{"compound": "monoclinic SnIn6P4As2Sb", "space_group": "C2, no. 5", "system": "near configuration", "method": "vdW-DF-cx", "remark": "doubtful: it includes the strain energy of another functional's geometry", "energy of the pair relative to the two isolated defects [eV]": -0.043}
{"compound": "As14Au2Te19", "space_group": "P1", "system": "close pair", "method": "rVV10", "remark": "doubtful: the cells may differ in a second way, such as a distortion that only some of them made, so their differences needn't come from the stated change", "energy of the pair relative to the two isolated defects [eV]": -0.236}
{"compound": "triclinic GaIn7GeP7", "space_group": "P1, no. 1", "system": "distant dopant pair", "method": "PBEsol", "energy of the pair relative to the two isolated defects [eV]": 0.026}
{"compound": "TaTi7N4", "space_group": "C2/m", "system": "far pair", "method": "r2SCAN", "remark": "doubtful", "energy of the pair relative to the two isolated defects [eV]": 0.076}
{"compound": "triclinic Al16P10SiAs5", "space_group": "P1, no. 1", "system": "near configuration", "method": "r2SCAN+D3(BJ)+SOC", "remark": "doubtful: it includes the strain energy of another functional's geometry", "energy of the pair relative to the two isolated defects [eV]": -0.564}
{"compound": "rhombohedral PbRu8B9", "space_group": "R3m, no. 160", "system": "near configuration", "method": "r2SCAN", "remark": "doubtful: the cell, or its vacuum, may be too small for this result", "energy of the pair relative to the two isolated defects [eV]": -3.788}
{"compound": "monoclinic Ti5Ca3SbO12", "space_group": "Cm, no. 8", "system": "intermediate pair", "method": "PET-OMAD-S (machine-learned potential)", "remark": "doubtful", "energy of the pair relative to the two isolated defects [eV]": 0.436}
{"compound": "monoclinic Pt2Nb2S7Br", "space_group": "Cm, no. 8", "system": "near configuration", "method": "r2SCAN+D3(BJ)", "energy of the pair relative to the two isolated defects [eV]": 0.975}
{"compound": "V7SiAl4C4", "space_group": "C2/m", "system": "close pair", "method": "SOGGA11", "remark": "doubtful: it includes the strain energy of another functional's geometry", "energy of the pair relative to the two isolated defects [eV]": -0.079}
{"compound": "orthorhombic MoCr7Ta4", "space_group": "Cmm2, no. 35", "system": "near configuration", "method": "HISS", "remark": "doubtful: it includes the strain energy of another functional's geometry", "energy of the pair relative to the two isolated defects [eV]": -0.024}
{"compound": "Fe11RuSi2", "space_group": "R3m", "system": "far pair", "method": "SevenNet-l3i5 (machine-learned potential)", "energy of the pair relative to the two isolated defects [eV]": -0.939}
{"compound": "triclinic Sc7Y7Te2Se12", "space_group": "P1, no. 1", "system": "near configuration", "method": "TM", "remark": "doubtful: it includes the strain energy of another functional's geometry", "energy of the pair relative to the two isolated defects [eV]": -0.041}